Computed values

| Formula | System | Method | Remark | Result |
|---|---|---|---|---|
| Ru(0001), with a quarter layer of O in hcp hollows (2×2) | 1.76 nm² cell | r2SCAN+rVV10 | - | workfunction 5.29 eV |
| bare TiN(100) | reaction Ru(tmm)(CO)3 → Ru(tmm)(CO)2* + CO* (Ru(tmm)(CO)3 = tricarbonyl(trimethylenemethane)ruthenium) at a full inhibitor layer of octylphosphonic acid (bound by OctPO3H2 → PC8H18O3* + ½ H2; 5.0 per nm²), 1.78 nm² cell, gas at 10 Pa | transition-state theory on rev-vdW-DF2//r2SCAN+rVV10 | not checked against measurements; from a constrained structure, not a true saddle; with estimated vibrations | decadic logarithm of the rate coefficient in s⁻¹ for reaction out of the adsorbed state at 250 °C -42.9 |
| amorphous HfO2 with 6.7 OH/nm² | reaction C6H6N* + H2O → aniline + OH* at a full inhibitor layer of aniline (bound by aniline + OH* → C6H6N* + H2O; 4.2 per nm²), 1.19 nm² supercell, gas pressure 10 Pa | transition-state theory on HSE06-D3(BJ)//r2SCAN+rVV10 | r2SCAN+rVV10 missed its lab check on layers' densities and losses; a higher saddle may lie on the way; one patch of a glass that a learned potential made | Arrhenius activation energy Ea with the adsorbed state as initial state, T = 250 °C 0.72 eV; decadic logarithm of the rate coefficient in s⁻¹ for reaction out of the adsorbed state at 250 °C 5.5; log10 of the reverse rate constant in s⁻¹ at 250 °C 8.8; log10 γ (γ = reaction probability per collision) at 250 °C -2.9 |
| amorphous SiO2 with 4.1 OH/nm² | reaction Co(CO)3(NO) → Co(CO)2(NO)* + CO, 1.45 nm² supercell, gas pressure 10 Pa | transition-state theory on rev-vdW-DF2//r2SCAN+rVV10 | this method missed its lab check on sticking probabilities; one patch of a glass that a learned potential made; the slab has a lower form | Arrhenius activation energy Ea with the adsorbed state as initial state, T = 250 °C 1.47 eV; decadic logarithm of the rate coefficient in s⁻¹ for reaction out of the adsorbed state at 250 °C 0.2; log10 of the reverse rate constant in s⁻¹ at 250 °C 10.5; log10 γ (γ = reaction probability per collision) at 250 °C -12.9 |
| amorphous Si3N4 with 4.3 NH2 and 4.3 NH per nm² | reaction [C8H17O3P]H* + HfCl4 → [C8H17O3P]HfCl3* + HCl at a full inhibitor layer of octylphosphonic acid (bound by OctPO3H2 + NH2* → PC8H18O3* + NH3; 4.3 per nm²), less one molecule per cell,, 1.16 nm² cell, gas at 10 Pa | transition-state theory on r2SCAN+rVV10 | not checked against measurements; a chelated product may be lower; from a constrained structure, not a true saddle; its edge-sharing tetrahedra may be unusually reactive; one patch of a glass that a learned potential made; the reference layer relaxed to a lower form; the separated products may be too high; the slab has a lower form; the top may be a constrained point on the way into the layer; with estimated vibrations | log10 of the net rate per site in s⁻¹ at 150 °C, for this reaction in the absence of competing ones 0.1; log10 of the net rate per site in s⁻¹ at 250 °C, for this reaction in the absence of competing ones -0.1; log10 of the net rate per site in s⁻¹ at 350 °C, for this reaction in the absence of competing ones -0.1 |
| Cu (111), bare | reaction MoO2Cl2 → MoO2Cl* + Cl* at a full inhibitor layer of acetic acid (bound by AcOH → C2H3O2* + ½ H2; 6.7 per nm²), less one molecule per cell,, 1.48 nm² supercell, gas pressure 10 Pa | transition-state theory on rev-vdW-DF2//r2SCAN+rVV10 | not checked against measurements; a small barrier may precede the bound state; from a constrained structure, not a true saddle; the inhibitors move aside, over an unknown barrier; the top is only an upper limit; the top may be a constrained point on the way into the layer; with estimated vibrations | decadic logarithm of the rate coefficient in s⁻¹ for reaction out of the adsorbed state at 400 °C 6.6; base-10 logarithm of the per-site forward rate in s⁻¹ at 400 °C, assuming no reverse reaction -0.3 |
| W (110), bare | reaction Hf(OtBu)4 → C16H35HfO4* + H* (by C-H scission; Hf(OtBu)4 = tetrakis(tert-butoxo)hafnium) at a full inhibitor layer of butanethiol (bound by BuSH → C4H9S* + ½ H2; 6.1 per nm²), less one molecule per cell,, in-plane cell area 1.48 nm² | optB88-vdW//r2SCAN+rVV10 | not checked against measurements; the reference layer relaxed to a lower form | TS energy relative to separated reactants 1.74 eV; activation barrier relative to the adsorbed state 3.08 eV; TS energy on the inhibited surface relative to that on the uninhibited surface, each at its best site 4.09 eV; reaction energy from the separated reactants to the adsorbed products 0.87 eV |
| Co (0001), bare | reaction HfCp2Cl2 → Hf(C5H5)2Cl* + Cl* (HfCp2Cl2 = dichlorobis(cyclopentadienyl)hafnium), in-plane cell area 0.84 nm² | r2SCAN+rVV10 | crowded by its periodic images | qB(reacting Hf, TS) from Bader charge analysis 1.96 e; qB(reacting Cl, TS) from Bader charge analysis -0.66 e |
| Si(100)-(2×1), with one H on each dimer atom, carrying the product of Ru(PhEt)(Et-chd) → Ru(PhEt)* + Et-chd | reaction RuH(PhEt)* + H2 → RuH2(PhEt·H)*, in-plane cell area 1.18 nm² | HSE06-D3(BJ)//r2SCAN+rVV10 | not checked against measurements; the path runs on past a lower product; the precursor's own reaction is doubtful | reaction energy from the separated reactants to the adsorbed products 0.94 eV |
| hydroxylated monoclinic ZrO2(-111), with 4.5 bridging OH per nm² | reaction O-H* + HfCp2Cl2 → O-Hf(C5H5)Cl2* + CpH (HfCp2Cl2 = dichlorobis(cyclopentadienyl)hafnium), 1.33 nm² cell, gas at 10 Pa | transition-state theory on r2SCAN+rVV10 | this method missed its lab check on sticking probabilities; a higher saddle may lie on the way; a lower path may exist; includes a rearrangement of the surface; other bonds change too | log10 of the net rate per site in s⁻¹ at 150 °C, for this reaction in the absence of competing ones 2.3; log10 of the net rate per site in s⁻¹ at 250 °C, for this reaction in the absence of competing ones 3.9; log10 of the net rate per site in s⁻¹ at 350 °C, for this reaction in the absence of competing ones 3.6; log10 of the net rate per site in s⁻¹ at 450 °C, for this reaction in the absence of competing ones 3.2 |
| a-MoO3 surface (4.1 OH nm⁻²) representing the native oxide of molybdenum | reaction O-[C4H12NSi]* + MoCl5 → O-MoCl4* + [C4H12NSi]Cl at a full inhibitor layer of bis(dimethylamino)dimethylsilane (bound by SiMe2(NMe2)2 + H* → SiC4H12N* + C2H7N; 2.0 per nm²), less one molecule per cell,, 1.46 nm² supercell, gas pressure 10 Pa | transition-state theory on r2SCAN+rVV10 | not checked against measurements; an unconfirmed saddle; one patch of a glass that a learned potential made; with estimated vibrations | log10 of the net rate per site in s⁻¹ at 250 °C, for this reaction in the absence of competing ones -3.9; log10 of the net rate per site in s⁻¹ at 400 °C, for this reaction in the absence of competing ones -2.8; log10 of the net rate per site in s⁻¹ at 550 °C, for this reaction in the absence of competing ones -2.3 |
| Mo (110), bare | reaction MoO2Cl2 → MoO2Cl* + Cl* at a full inhibitor layer of iodoethane (bound by EtI → C2H5* + I*; 2.6 per nm²), 1.54 nm² supercell, gas pressure 10 Pa | transition-state theory on r2SCAN+rVV10 | not checked against measurements; a higher saddle may lie on the way; from a constrained structure, not a true saddle; the inhibitors move aside, over an unknown barrier; with estimated vibrations | log10 of the net rate per site in s⁻¹ at 250 °C, for this reaction in the absence of competing ones 4.2; log10 of the net rate per site in s⁻¹ at 400 °C, for this reaction in the absence of competing ones 4.1; log10 of the net rate per site in s⁻¹ at 550 °C, for this reaction in the absence of competing ones 3.7 |